{"formula": "hexagonal gallium mononitride", "case": "Ag interstitial (Ag(i)), charge +2, spin 1/2, about Cs symmetry, nucleus: Ga with 4 N at 1.85 to 2.11 Å, 1 Ag at 2.35 Å and 3 Ga at 2.58 to 2.67 Å, part of the defect, 3.54 Å from the atom with the most spin", "xc": "PBEsol on HSE06 geometries", "remark": "the isotropic part lacks core polarization", "isotropic hf interaction constant a of ⁶⁹Ga [MHz]": 26.1, "Ga-69 dipolar hyperfine constant A_dip (A∥ = A_iso + 2A_dip) [MHz]": 0.56}